| Formula | Symmetry | System | Functional | Remark | Result |
|---|---|---|---|---|---|
| near-interface dangling-bond defect on a Si atom bonded to three C atoms, in SiO$_2$ on the polar (0001)/(000-1) surfaces of 4H-SiC | - | 0.8 Å into the 4H-SiC from interface 1, the Si face, (0001), of 4H-SiC against SiO2, total charge 0, reaction: Si• + HCl → Si-Cl + H | RPBE | one path at one site in one model; the released atom ends up bonded, not free; the reactants have a lower arrangement; not checked against measurements | forward activation energy 1.45 eV; reaction energy (negative = exothermic) -0.62 eV |
| Al$_3$Sc (scandium trialuminide) | No. 221 | freestanding 0.72-nm-thick (110)-oriented thin film, 5 atomic layers thick, Al-terminated top and bottom, top side covered with 4.2 ordered H adatoms per nm², current in the [1$\bar{1}$0] direction at 300 K | PBEsol on rescaled r2SCAN geometries | not checked against measurements | ballistic conductance per unit width at E − E$_F$ = -0.2 eV 6.21 G₀/nm; ballistic conductance per unit width at E − E$_F$ = -0.1 eV 5.79 G₀/nm; ballistic conductance per unit width at E − E$_F$ = +0.1 eV 5.47 G₀/nm; ballistic conductance per unit width at E − E$_F$ = +0.2 eV 5.26 G₀/nm |